Si(100)-(2×1), with one H on each dimer atom, etch step F2(g) → F (on a further Si and a further Si) + F (on the site's neighbour Si), with the surface's Si-Si parted (the first reaction of F2 near the Si-Si back bond of (*Si)2(*SiH)SiH; biaxially strained by +2%), 1.23 nm² cell / rev-vdW-DF2//r²SCAN+rVV10 (remark: not checked against measurements) / reaction energy from separated reactants to product -5.52 eV
dissociation of adsorbed COH into CO* and H* on Si-terminated CoSi$_{2}$(111) / rev-vdW-DF2 (remark: not checked against measurements) / reaction energy E$_{rxn}$, non-interacting separate adsorbates -1.36 eV
the reaction Ir(CH2CHCH2)(CO)3* + H* → Ir(CO)3* + CH3CHCH2* on Ir(111) / rev-vdW-DF2 (remark: this method puts whole depositions too far uphill; a bond is so stretched that an adsorbate may be little more than its pieces; a ligand is bound by another atom than usual) / reaction energy E$_{rxn}$, non-interacting separate adsorbates -0.06 eV
the reaction Ru(OH)* → Ru* + OH* on Ru(10-15) / rev-vdW-DF2 (remark: this method puts whole depositions too far uphill) / reaction energy E$_{rxn}$, non-interacting separate adsorbates -0.08 eV
amorphous SiO2 with 4.1 OH per nm², reaction OH* + MeSO3H → O3SMe* + H2O (MeSO3H = methanesulfonic acid), 1.45 nm² cell / ωB97M-V//r²SCAN+rVV10 with a CCSD(T) cluster correction (remark: not checked against measurements; one patch of a glass that a learned potential made; the slab has a lower form) / reaction energy before product desorption, relative to the separated reactants -0.86 eV / E(separated products) − E(separated reactants) -0.44 eV / byproduct desorption energy, E$_{des}$ 0.42 eV
reaction cyclo[C(CH3)CH2CH2CHCH]* → MeCpH* + H* on Sc/Si-terminated ScSi(010) (axes c < a < b), MeCpH: 1-methylcyclopentadiene / rev-vdW-DF2 (remark: not checked against measurements; the program warned about an electronic state) / reaction energy E$_{rxn}$, non-interacting separate adsorbates 0.05 eV
the reaction Al(CH3)3* + WF6* → Al(CH3)3F* + WF5* on W(110) / r²SCAN+rVV10//rev-vdW-DF2 (remark: this method puts whole depositions too far uphill; an adsorbed state has a lower form, perhaps behind a barrier; a pose with a barely broken bond is lower) / reaction energy E$_{rxn}$, non-interacting separate adsorbates -1.88 eV
bare WC(0001), ending in W, reaction SiMe3(NMe2) → C5H14NSi* + H* (by C-H scission; SiMe3(NMe2) = (dimethylamino)trimethylsilane), 0.88 nm² cell / r²SCAN+rVV10 (remark: not checked against measurements) / ΔE, separated reactants → adsorbed products, annealed surface -3.10 eV
reaction Ti(CH3)* + H* → Ti* + CH4* on Si-terminated C54-TiSi2(111) / rev-vdW-DF2 (remark: this method puts whole depositions too far uphill) / reaction energy E$_{rxn}$, non-interacting separate adsorbates -0.01 eV
*CHCO → *CHC + *O over Cu(111) / RPBE//rev-vdW-DF2 (remark: not checked against measurements) / reaction energy E$_{rxn}$, non-interacting separate adsorbates 1.40 eV
surface reaction Al(CH$_{3}$)$_{3}$(a) → Al(CH$_{3}$)$_{2}$(a) + CH$_{3}$(a) on Al-terminated θ-CuAl$_{2}$(001) with a pre-existing CH$_{3}$ adlayer of density 6.8 nm⁻², 1.46 nm² of surface per periodic cell / rev-vdW-DF2 (remark: this method puts whole depositions too far uphill; the surface itself rearranges; the layer rearranges into a higher form than its reference, and a lower one may exist) / reaction energy E$_{rxn}$, non-interacting separate adsorbates 0.57 eV
elementary step MoO$_{2}$Cl$_{2}$* → MoOCl$_{2}$* + O* on β-Mo$_{2}$N(001) (Mo/N termination) / rev-vdW-DF2 (remark: this method puts whole depositions too far uphill) / reaction energy E$_{rxn}$, non-interacting separate adsorbates 1.11 eV